orthorhombic Ca₃MgTe₂Se₂ [#25] / G₀W₀@r2SCAN (with r2SCAN's spin-orbit coupling added) / calculated E_g^dir (G0W0+SOC): 3.02 eV / calculated energy difference between the lowest direct and fundamental quasiparticle gaps (G₀W₀ including spin–orbit coupling): 0.00 eV
Ti4CN3 [Pm-3m] / r2SCAN meta-GGA / net magnetization: 0.00 μB/atom
hexagonal Gd₂Co₂I [#194] / r2SCAN meta-GGA (remark: the magnetic order is undecided) / largest site-resolved magnetic moment: 7.22 μ_B / saturation magnetization: 0.00 T / abs(P(E_F)): 0.00 %
trigonal Ca₇Ag₁₆CdTe₁₆ [#164] / HSEsol / formation enthalpy: -0.75 eV/atom
orthorhombic CsNb₂O₄ [#59] / r2SCAN meta-GGA / net magnetization: 0.00 μB/atom
ScNi4Ge2 [P42/mnm], (301) surface, no spin / r2SCAN meta-GGA / surface formation energy: 1.82 J m⁻²
Cs3Ga13As10 [R-3], no spin / r2SCAN+rVV10 / mass density: 5.38 g/cm³ / crystal binding energy relative to isolated atoms: 3.17 eV/atom / density of states at the Fermi level: 0.026 per eV per atom
orthorhombic TcBTeO₈ [#20] / r2SCAN+rVV10 / mass density: 3.85 g/cm³ / energy relative to the most stable decomposition products: 144 meV atom⁻¹ / crystal binding energy relative to isolated atoms: 4.86 eV/atom
orthorhombic Mo₁₉FeSi₄₀ [#21] / r2SCAN meta-GGA / bulk modulus K: 216 GPa
trigonal Hf₃Ti₄TlPbB₁₂ [#156] / r2SCAN meta-GGA / net magnetization: 0.00 μB/atom
orthorhombic Y₃Zr₂Sn₂Sb (011) surface [#63] / r2SCAN meta-GGA / E_vac − E_F: 3.50 eV
monoclinic ordered PtGe₀.₅Si₀.₅ (111) surface [#11] / r2SCAN meta-GGA / surface formation energy: 1.16 J m⁻²
tetragonal BaIr₂Ga₄Ge (001) surface [#140] / r2SCAN meta-GGA (remark: perhaps lowered by a distortion) / surface formation energy: 0.74 J m⁻²
Sr2PdO3 [Imm2] / r2SCAN+rVV10 / formation enthalpy: -2.34 eV/atom
rhombohedral Nb₂W₇C₈O₂ (101̄7) surface [#160] / r2SCAN meta-GGA (remark: perhaps lowered by a distortion) / surface formation energy: 3.39 J m⁻²
tetragonal BaTa₁₀S₄ [#123] / r2SCAN meta-GGA / specific surface energy of the easiest face in its most favourable termination: 0.36 J m⁻² / work function of the most stable termination of the lowest-energy surface: 3.97 eV